Simulation summary

- francium astatide (Pm-3m), I on the At site (IAt), substituted fraction x = 1/16: PET-MAD-S 1.6 (machine-learned potential) ΔE<sub>sub</sub> -0.52 eV
- ScNbC2 (P63/mmc), W substituting for Sc, 1 in 8: BLYP (remark: doubtful: it includes the strain energy of another functional's geometry) ΔE<sub>sub</sub> 0.87 eV